DFT results

formula; space group; case; functional; result
ZrS3; P21/m, no. 11; for T = 300 K; r²SCAN+rVV10; "phonon frequency at which cumulative κ_lat reaches 50% of the total 65 cm-1; phonon frequency at which cumulative κ_lat reaches 90% of the total 153 cm-1"
Ba6Ru2ON6; R-3, no. 148; -; r²SCAN; "Ba phonon band center 88 cm-1; Ru phonon band center 173 cm-1; O phonon band center 261 cm-1; N phonon band center 343 cm-1"